PBEsol+SOC run on PtCo₂Fe in #99 finished: net magnetization = 1.6 μB/atom
HSEsol run on silver nickelate (AgNiO₂), (001) film, ca. 7 Å thick, in the ordered crystal's own setting finished: net magnetization = 0.2 μB/atom
r2SCAN meta-GGA run on Fe2Pt2Cu5Ni in Pm finished: net magnetization = 0.6 μB/atom
DFT (PBEsol) run on UPt in Cmcm (remark: doubtful: this method may have relaxed the cell to another structure than the given one) finished: net magnetization = 0.5 μB/atom [expt.: saturation moment per atom = 0.1 μB (CrB type, approximate, magnetization)]